Simulation summary

BiSbTe₃ (P2/m, No. 10), Gd on the Bi site (GdBi), alloy with an ordered atomic arrangement by r2SCAN+rVV10 -> minimum Gd–Te interatomic distance in charge state 0 3.10 Å, off-centre displacement of the Gd atom at charge 0 0.14 Å